Calculated properties

r²SCAN gives Pt2B (#58) (at a pressure of 4 GPa) a lattice constant a of 4.235 Å, a lattice constant b of 5.601 Å, a lattice constant c of 3.269 Å, a density of 17.18 g/cm³, a mean distance to the nearest neighbour of 2.149 Å and a shortest distance from Pt to its first shell of neighbours of 2.149 Å.